Task: estimate the r²SCAN with HSE06 band edges result for a Ta<sub>i</sub> center in GeTa<sub>2</sub>O<sub>6</sub> (space group Cc) (in the growth that favours it most) (remark: further charges may be stable).
Answer: energy of formation for net charge +4 with the electron chemical potential at the VBM -2.65 eV, energy of formation for net charge +3 with the electron chemical potential at the VBM -0.69 eV and energy of formation for net charge +2 with the electron chemical potential at the VBM 1.62 eV

Task: estimate the r²SCAN with HSE06 band edges result for a Zr<sub>La</sub> center in LaZn<sub>3</sub>As<sub>3</sub> (lanthanum zinc arsenide) (space group Pnma) (in the growth that favours it most) (remark: further charges may be stable).
Answer: energy of formation for net charge -1 with the electron chemical potential at the VBM 2.42 eV

Task: estimate the r²SCAN+rVV10 with HSE06 band edges result for a Mn<sub>In</sub> center in InAl<sub>2</sub>As<sub>3</sub> (indium aluminum arsenide) (space group Cc) (in the growth that favours it most).
Answer: energy of formation for net charge 0 with the electron chemical potential at the VBM 1.28 eV

Task: estimate the r²SCAN with HSE06 band edges result for a Nb<sub>Zr</sub> center in K<sub>2</sub>ZrGe<sub>2</sub>O<sub>7</sub> (space group C2/c) (in the growth that favours it most).
Answer: energy of formation for net charge +1 with the electron chemical potential at the VBM -3.13 eV, energy of formation for net charge 0 with the electron chemical potential at the VBM 1.20 eV, energy of formation for net charge -1 with the electron chemical potential at the VBM 6.23 eV, energy of formation for net charge -2 with the electron chemical potential at the VBM 11.74 eV and energy of formation for net charge -3 with the electron chemical potential at the VBM 16.31 eV

Q: What does r²SCAN with HSE06 band edges give for W on Nb's site in InNbO4 (space group P2/c) (in the growth that favours it most)?
A: The energy of formation for net charge +1 with the electron chemical potential at the VBM is -3.64 eV, the energy of formation for net charge 0 with the electron chemical potential at the VBM is 0.22 eV, the energy of formation for net charge -1 with the electron chemical potential at the VBM is 5.01 eV and the energy of formation for net charge -2 with the electron chemical potential at the VBM is 9.83 eV.

Q: What does r²SCAN with HSE06 band edges give for an O<sub>i</sub> center in MgSn<sub>2</sub>O<sub>5</sub> (magnesium tin oxide) (space group Cmcm) (in the growth that favours it most)?
A: The energy of formation for net charge +2 with the electron chemical potential at the VBM is 0.61 eV.

Task: estimate the r²SCAN with HSE06 band edges result for a Sc<sub>Be</sub> center in BeCN<sub>2</sub> (space group I-42d) (in equilibrium with the phases into which the crystal would decompose).
Answer: energy of formation for net charge +1 with the electron chemical potential at the VBM -0.73 eV

Q: What does r²SCAN with HSE06 band edges give for Sc on Y's site in Y3ScO6 (space group R-3) (in the growth that favours it most) (remark: further charges may be stable)?
A: The energy of formation for net charge +2 with the electron chemical potential at the VBM is -0.70 eV, the energy of formation for net charge +1 with the electron chemical potential at the VBM is -0.38 eV and the energy of formation for net charge 0 with the electron chemical potential at the VBM is 0.32 eV.

Q: What does r²SCAN with HSE06 band edges give for a Nb<sub>Ti</sub> center in Ca<sub>2</sub>TiO<sub>4</sub> (calcium titanium oxide) (space group Pnma) (in the growth that favours it most)?
A: The energy of formation for net charge +1 with the electron chemical potential at the VBM is -3.45 eV, the energy of formation for net charge 0 with the electron chemical potential at the VBM is 1.41 eV and the energy of formation for net charge -1 with the electron chemical potential at the VBM is 7.04 eV.

Q: What does r²SCAN with HSE06 band edges give for a Mg<sub>In</sub> center in Sr<sub>2</sub>InTaO<sub>6</sub> (strontium indium tantalum oxide) (space group I4/m) (in the growth that favours it most) (remark: further charges may be stable; The perfect crystal gains by a distortion that a defect or a carrier set off in another calculation, so it is probably unstable at 0 K, and these numbers are for the undistorted form)?
A: The energy of formation for net charge 0 with the electron chemical potential at the VBM is 1.35 eV.

Task: estimate the r²SCAN with HSE06 band edges result for a Mn<sub>Pd</sub> center in La<sub>2</sub>Pd<sub>2</sub>O<sub>5</sub> (lanthanum palladium oxide) (space group P4<sub>2</sub>/m) (in the growth that favours it most).
Answer: energy of formation for net charge +2 with the electron chemical potential at the VBM -0.18 eV and energy of formation for net charge +1 with the electron chemical potential at the VBM -0.42 eV

Task: estimate the r²SCAN+rVV10 with HSE06 band edges result for a Mn<sub>Sc</sub> center in BaAgScSe<sub>3</sub> (barium silver scandium selenide) (space group P2<sub>1</sub>/m) (in the growth that favours it most).
Answer: energy of formation for net charge +2 with the electron chemical potential at the VBM 1.17 eV, energy of formation for net charge +1 with the electron chemical potential at the VBM 0.68 eV, energy of formation for net charge 0 with the electron chemical potential at the VBM 0.61 eV and energy of formation for net charge -1 with the electron chemical potential at the VBM 0.90 eV

Q: What does r²SCAN with HSE06 band edges give for a La<sub>Ba</sub> center in NiAs-type baria (space group P6<sub>3</sub>/mmc) (in the growth that favours it most) (remark: further charges may be stable)?
A: The energy of formation for net charge +2 with the electron chemical potential at the VBM is -2.81 eV, the energy of formation for net charge +1 with the electron chemical potential at the VBM is -3.05 eV and the energy of formation for net charge 0 with the electron chemical potential at the VBM is 0.74 eV.

Q: What does r²SCAN with HSE06 band edges give for vanadium on the Zn site in ZnInGaO<sub>4</sub> (IGZO) (space group R3m) (in the growth that favours it most) (remark: further charges may be stable)?
A: The energy of formation for net charge +3 with the electron chemical potential at the VBM is -7.03 eV, the energy of formation for net charge +2 with the electron chemical potential at the VBM is -5.08 eV and the energy of formation for net charge +1 with the electron chemical potential at the VBM is -2.69 eV.

Task: estimate the r²SCAN with HSE06 band edges result for a F<sub>O</sub> center in Ba<sub>3</sub>ZnON<sub>2</sub> (space group P4/mmm) (in the growth that favours it most) (remark: further charges may be stable).
Answer: energy of formation for net charge +1 with the electron chemical potential at the VBM -0.90 eV and energy of formation for net charge 0 with the electron chemical potential at the VBM 0.39 eV

Task: estimate the r²SCAN with HSE06 band edges result for Ta on Nb's site in Li4Ta3NbO12 (space group R3) (in the growth that favours it most).
Answer: energy of formation for net charge 0 with the electron chemical potential at the VBM -0.05 eV